First-principles data

Formula & Space group & Case & Functional & Remark & Result \\
\hline
Al$_{2}$GaN$_{2}$As & I$\bar{4}$m2 & (100) surface plane, thickness t = 5.1 Å & r2SCAN meta-GGA & - & N(E) within ~0.2 eV of E$_{F}$ 0.144 states/eV per atom \\
ordered Hf$_{0.5}$Ti$_{0.5}$Ge & Amm2 & (010) surface plane, thickness t = 7.6 Å & AM05 & - & N(E) within ~0.2 eV of E$_{F}$ 0.741 states/eV per atom \\
Ru$_{2}$TaTi & Fm$\bar{3}$m & (110) surface plane, thickness t = 8.8 Å & DFT (PBEsol) & doubtful & N(E) within ~0.2 eV of E$_{F}$ 0.718 states/eV per atom \\
Ni$_{4}$Pt$_{3}$ & C2/m & (100) surface plane, thickness t = 16.0 Å & r2SCAN meta-GGA & - & N(E) within ~0.2 eV of E$_{F}$ 0.798 states/eV per atom; spin polarisation of the electronic states near the Fermi level -52.86 %; max. atomic spin moment m$_{s}$ 1.012 μB \\
TaNbCTe & Imm2 & (100) surface, 8.0 Å film & DFT (PBE) & - & N(E) within ~0.2 eV of E$_{F}$ 0.527 states/eV per atom \\
CuAl & P4/mmm & (101) surface plane, thickness t = 10.7 Å & DFT (PBE) & - & N(E) within ~0.2 eV of E$_{F}$ 0.235 states/eV per atom \\
fluorite-type Al2Cu & Fm-3m & (110) surface, 8.1 Å film & PBE+D4 & doubtful & N(E) within ~0.2 eV of E$_{F}$ 0.536 states/eV per atom \\
Sc$_{2}$YN$_{3}$ & P$\bar{3}$m1 & (10$\bar{1}$0) surface plane, thickness t = 8.5 Å & PW91 & - & N(E) within ~0.2 eV of E$_{F}$ 0.289 states/eV per atom \\
SrAs & P$\bar{6}$2m & (10$\bar{1}$0) surface plane, thickness t = 14.3 Å & DFT (PBE) & doubtful & N(E) within ~0.2 eV of E$_{F}$ 0.191 states/eV per atom \\
ZrGe & Pnma & (010) surface, 7.9 Å film & DFT-LDA & - & N(E) within ~0.2 eV of E$_{F}$ 0.545 states/eV per atom \\
WTiN$_{2}$ & P$\bar{6}$m2 & (11$\bar{2}$0) surface plane, thickness t = 8.5 Å & DFT (PBEsol) & - & N(E) within ~0.2 eV of E$_{F}$ 0.536 states/eV per atom \\
NbMnP$_{2}$ & P$\bar{3}$m1 & (10$\bar{1}$0) surface plane, thickness t = 8.5 Å & DFT (PBEsol) & - & N(E) within ~0.2 eV of E$_{F}$ 0.732 states/eV per atom; spin polarisation of the electronic states near the Fermi level -15.54 %; max. atomic spin moment m$_{s}$ 2.586 μB \\
GaCu$_{2}$Sr & R$\bar{3}$m & - & r2SCAN meta-GGA & - & N(E) within ~0.2 eV of E$_{F}$ 0.448 states/eV per atom; ⟨v$_{F}$⟩ 6.521 10⁵ m/s \\
tetragonal WSi$_{2}$ & - & (110) surface plane, thickness t = 11.3 Å & DFT (PBE) & - & N(E) within ~0.2 eV of E$_{F}$ 0.472 states/eV per atom \\
TiSi & Cmmm & (010) surface plane, thickness t = 12.6 Å & DFT (PBE) & - & N(E) within ~0.2 eV of E$_{F}$ 0.691 states/eV per atom \\
RuB2 & Pmmn & - & r2SCAN+rVV10 & - & N(E) within ~0.2 eV of E$_{F}$ 0.195 states/eV per atom \\
PdPt$_{3}$Mo$_{2}$ & Pmm2 & (110) surface plane, thickness t = 9.0 Å & DFT (PBEsol) & - & N(E) within ~0.2 eV of E$_{F}$ 0.696 states/eV per atom \\
Al$_{2}$NiCo & P4/mmm & - & DFT (PBEsol) & - & N(E) within ~0.2 eV of E$_{F}$ 0.566 states/eV per atom; ⟨v$_{F}$⟩ 3.551 10⁵ m/s \\
3R-TaS2 & R3m & - & DFT-LDA & - & N(E) within ~0.2 eV of E$_{F}$ 0.743 states/eV per atom; ⟨v$_{F}$⟩ 2.781 10⁵ m/s \\
CoFe & - & (110)-oriented film, approx. thickness 10 Å, Mn instead of the outermost Co & WC & - & N(E) within ~0.2 eV of E$_{F}$ 0.949 states/eV per atom; spin polarisation of the electronic states near the Fermi level -22.34 %; max. atomic spin moment m$_{s}$ 2.836 μB \\
PdTiSi$_{2}$ & Pmn2$_{1}$ & (010) surface plane, thickness t = 5.7 Å & DFT (PBE) & doubtful & N(E) within ~0.2 eV of E$_{F}$ 0.549 states/eV per atom \\
PbGe & F$\bar{4}$3m & (110) surface plane, thickness t = 13.7 Å & DFT (PBE) & doubtful & N(E) within ~0.2 eV of E$_{F}$ 0.230 states/eV per atom \\
CoMnHf$_{2}$ & P4/mmm & - & DFT (PBEsol) & - & N(E) within ~0.2 eV of E$_{F}$ 0.576 states/eV per atom; ⟨v$_{F}$⟩ 2.755 10⁵ m/s \\
TaSi$_{2}$ & - & (0001)-oriented film, approx. thickness 9 Å, Al instead of the outermost Si & DFT (PBEsol) & - & N(E) within ~0.2 eV of E$_{F}$ 0.543 states/eV per atom \\